First-principles data

At the PBE0-D3(BJ)//ωB97X-D3(BJ) level, the gas-phase dissociative electron attachment e⁻ + YH3 → YH2⁻ + H (remark: not checked against measurements) shows a thermochemical threshold E_th(0 K) of 2.13 eV.
At the ωB97M-V//ωB97X-D3(BJ) level, dissociative electron capture by WCl5(OH) in the gas phase giving WCl5 + OH⁻ (remark: not checked against measurements) shows a thermochemical threshold E_th(0 K) of 0.99 eV.
At the ωB97M-V//ωB97X-D3(BJ) level, the gas-phase dissociative electron attachment e⁻ + Rh(acac)(C4H6) → Rh(C4H6) + acac⁻ (acac: acetylacetonato, ligand: butadiene) (remark: not checked against measurements) shows a thermochemical threshold E_th(0 K) of 1.52 eV.
At the ωB97M-V//ωB97X-D3(BJ) level, the reaction CH2(g) + e⁻ → CH⁺(g) + H⁻(g) + e⁻ (remark: not checked against measurements) shows a thermochemical threshold E_th(0 K) of 14.20 eV.
According to r²SCAN-D4//ωB97X-D3(BJ), the gas-phase dissociative electron attachment e⁻ + SiF(OMe)3 → SiF(OMe)2 + OCH3⁻ (remark: not checked against measurements) has a thermochemical threshold E_th(0 K) of 3.59 eV.
According to ωB97M-V//ωB97X-D3(BJ), the gas-phase dissociative electron attachment e⁻ + RhMe(CO)2 → Rh(CO)2⁻ + CH3 (remark: not checked against measurements) has a thermochemical threshold E_th(0 K) of 0.46 eV.
According to B2GP-PLYP-D3(BJ)//ωB97X-D3(BJ), the gas-phase dissociative ionization e⁻ + Ru(acac)(CO)2 → Ru(CO)2⁺ + acac + 2 e⁻ (acac: acetylacetonato) (remark: not checked against measurements) has a thermochemical threshold E_th(0 K) of 12.15 eV.
At the B2GP-PLYP-D3(BJ)//ωB97X-D3(BJ) level, the gas-phase ion-pair formation e⁻ + SnMeI → SnI⁺ + CH3⁻ + e⁻ (remark: not checked against measurements) shows a thermochemical threshold E_th(0 K) of 9.24 eV.
According to ωB97M-V//ωB97X-D3(BJ), the gas-phase ion-pair formation e⁻ + HfCl2(OtBu) → HfCl(OtBu)⁺ + Cl⁻ + e⁻ (remark: not checked against measurements) has a thermochemical threshold E_th(0 K) of 8.23 eV.
According to B2GP-PLYP-D3(BJ)//ωB97X-D3(BJ), the gas-phase ion-pair formation e⁻ + GeH3Ph → GeH3⁻ + Ph⁺ + e⁻ (remark: not checked against measurements) has a thermochemical threshold E_th(0 K) of 10.45 eV.
According to r²SCAN-D4//ωB97X-D3(BJ), the gas-phase dissociative electron attachment e⁻ + Ta(NtBu)(NEt2) → Ta(NtBu) + NEt2⁻ (remark: not checked against measurements) has a thermochemical threshold E_th(0 K) of 3.15 eV.
According to r²SCAN-D4//ωB97X-D3(BJ), NO2⁻ formation by electron attachment to gas-phase HONO with loss of a neutral hydrogen atom (parent molecule: nitrous acid) (remark: not checked against measurements) has a thermochemical threshold E_th(0 K) of 1.04 eV.